Calculated properties

According to r2SCAN, cubic RhLa3Ca (Pm-3m) has an electrons per atom (filled shells, La 5d) of 2.2, a band centre from the Fermi level (filled shells, La 5d) of -1.51 eV, an electrons per atom (filled shells, La 4f) of 0.1, a band centre from the Fermi level (filled shells, La 4f) of -1.91 eV, an electrons per atom (filled shells, Rh 4d) of 8.3 and a band centre from the Fermi level (filled shells, Rh 4d) of -3.28 eV.
According to r2SCAN, hexagonal In3CuRh2La3 (P-62m) has a bulk modulus of 82 GPa.
According to GW (G0W0 from r2SCAN), gamma-Ge3N4 (Fd-3m) has a calculated band gap of 3.59 eV.
At the r2SCAN level, cubic In2Pd6Sr3 (Im-3m) shows an electrons per atom (filled shells, Pd 4d) of 9.5, a band centre from the Fermi level (filled shells, Pd 4d) of -2.74 eV, an electrons per atom (filled shells, In 5s) of 1.4, a band centre from the Fermi level (filled shells, In 5s) of -5.82 eV, an electrons per atom (filled shells, In 5p) of 2.2 and a band centre from the Fermi level (filled shells, In 5p) of -2.83 eV.
According to r2SCAN, monoclinic Nb10LiO18 (P21/c) has a states at the Fermi level per eV per atom of its element (Nb 4d) of 0.57 and a states at the Fermi level per eV per atom of its element (O 2p) of 0.042.
According to r2SCAN, orthorhombic Sn2Cu (Pnma) has a states at Fermi level with spin-orbit coupling of 0.37 per eV per atom.
According to r2SCAN, monoclinic Zn2HgTeO6 (C2/c) has an energy above hull of 76 meV/atom, a cohesive energy of 3.41 eV/atom, a density of 6.51 g/cm³ and a formation energy with spin-orbit coupling of -1.133 eV/atom.
At the r2SCAN with spin–orbit coupling level, CuP2 (P21/c) shows a valence spin splitting of 0.00 meV, a valence spin splitting coefficient α of 0.00 eV Å, a conduction spin splitting of 0.00 meV and a conduction spin splitting coefficient α of 0.00 eV Å.
At the r2SCAN+rVV10 level, IO3 (P-1) shows an energy above hull of 113 meV/atom, a cohesive energy of 2.65 eV/atom, a density of 5.42 g/cm³ and a formation energy with spin-orbit coupling of -0.130 eV/atom.
At the r2SCAN level, monoclinic Cu2PtRh (C2/m) shows an elastic constant (C11) of 341 GPa, an elastic constant (C12) of 133 GPa, an elastic constant (C13) of 140 GPa, an elastic constant (C22) of 381 GPa, an elastic constant (C23) of 170 GPa and an elastic constant (C33) of 340 GPa.
According to r2SCAN, orthorhombic Sn2Au3Ge (Cmc21) has an interband ε2 (3 eV) of 10 and an interband ε2 (5 eV) of 4.8.
According to r2SCAN+rVV10, C14H12InN5O8 (Aea2) has a gap slope with pressure of -14.1 meV/GPa, a calculated gap slope with log volume of 0.24 eV, a calculated least direct gap slope with log volume of 0.00 eV and a hydrostatic bulk modulus of 17.1 GPa.
According to r2SCAN+rVV10, orthorhombic URb2Se3S (Immm) has an electron density of states mass of 6.0 m_e, an effective density of conduction states at 300 K of 3.7e+20 per cm³, a distance to the next conduction band of 0.00 eV, a hole mass of 0.88 m_e, a hole density of states mass of 1.4 m_e and an effective density of valence states at 300 K of 4e+19 per cm³.
According to r2SCAN+U+rVV10, tetragonal MnCs2Cl5 (I4mm) has a magnetisation of 0.18 T.
At the r2SCAN+U level, Sr3Cr2ZrO9 (C2) shows a bulk over shear modulus of 1.63, a longitudinal sound speed of 7.58 km/s, a transverse sound speed of 4.40 km/s, a mean sound speed of 4.89 km/s, a Debye temperature of 634 K and a minimum lattice thermal conductivity of 1.7 W/(m K).
According to r2SCAN+U, monoclinic Fe5Na3O9 (C2/c) has a net magnetic moment of 0.00 μB/atom.
At the r2SCAN+U level, monoclinic YbTiP2O8 (C2/m) shows a states at the Fermi level of 0.34 per eV per atom.
According to r2SCAN+rVV10, Sr2LaInSe5 (Cmc21) has a quadrupole coupling size (In) of 209 MHz and a highest NQR line (In) of 32.9 MHz.
According to r2SCAN+rVV10, Sn2OF2 (P21/m) has a hole mass (at 21° from the normal to the bc plane) of 0.81 m_e, a hole mass (along b) of 0.97 m_e and a hole mass (at 7° from [10−1]) of 1.9 m_e.
According to r2SCAN, monoclinic Al3AgSr2 (Cm) (remark: metallic, and in good metals electrons carry most of the heat) has an electronic thermal conductivity by Wiedemann Franz at 300 K of 15 W/(m K), a bulk over shear modulus of 1.72, a longitudinal sound speed of 4.52 km/s, a transverse sound speed of 2.59 km/s, a mean sound speed of 2.87 km/s, a Debye temperature of 291 K and a minimum lattice thermal conductivity of 0.63 W/(m K).
At the r2SCAN+U shifted to the HSE06 gap level, orthorhombic Mg2TiO5B (Pbam) shows a refractive index at 589 nm (along a) of 1.83, a refractive index at 589 nm (along b) of 1.79 and a refractive index at 589 nm (along c) of 1.85.
At the r2SCAN+rVV10 level, NiInHfTe3 (P21/m) shows a volume of 27.0 Å³/atom.
According to r2SCAN+rVV10, TiTeSe4 (P2/m) has a mean Bader charge (Ti) of 1.73 e, a mean Bader charge (Te) of 0.93 e and a mean Bader charge (Se) of -0.67 e.
According to r2SCAN+rVV10, monoclinic C18H18Cl2N2 (P21/c) has an electrons per atom (filled shells, Cl 3p) of 5.1 and a band centre from the valence band top (filled shells, Cl 3p) of -3.41 eV.
According to r2SCAN+rVV10, monoclinic LaTlP2Se6 (P21/c) has a nearest neighbours (P–Se) of 2.16 Å, a nearest neighbours (La–Se) of 3.10 Å and a nearest neighbours (Tl–Se) of 3.29 Å.
According to r2SCAN, tetragonal PdCaAs (I41md) has an absorption of a small sphere in water (400 to 700 nm) of 22 μm²/μm³ and an absorption of a small sphere in water (700 to 1350 nm) of 12 μm²/μm³.
At the r2SCAN level, monoclinic Y4CSeS2 (P2/m) shows a plasma frequency of 3.41 eV, a rms Fermi velocity of 5.80 ×10⁵ m/s, a resistivity times mean free path of 25.9 ×10⁻¹⁶ Ω m², a lowest plasma frequency of 2.93 eV, a highest plasma frequency of 3.80 eV and a resistivity times mean free path along best axis of 21.3 ×10⁻¹⁶ Ω m².
According to r2SCAN, orthorhombic RhCa2P (Amm2) has an interband ε2 (3 eV) of 10 and an interband ε2 (5 eV) of 4.7.
According to r2SCAN+U, rhombohedral Ni3TeO6 (R3) has an electrons per atom (filled shells, O 2p) of 5.1 and a band centre from the valence band top (filled shells, O 2p) of -3.24 eV.
At the r2SCAN level, rhombohedral Fe17Th2 (R-3m) shows a magnetisation of 1.84 T and a spin polarisation at Fermi level of -45 %. Experiment gives it a saturation moment per atom of 1.57 μB (Th2Zn17 type, 0 K).
At the r2SCAN+rVV10 level, orthorhombic CrBa2S4 (Pnma) shows a field gradient Vzz (Cr) of -0.30 ×10²¹ V/m², a field gradient's asymmetry (Cr) of 0.48, a quadrupole coupling size (Cr) of 1.08 MHz and a highest NQR line (Cr) of 0.558 MHz.
At the r2SCAN+rVV10 level, monoclinic AuTeSe4 (C2/m) shows a resistivity times mean free path along worst axis of 46.9 ×10⁻¹⁶ Ω m².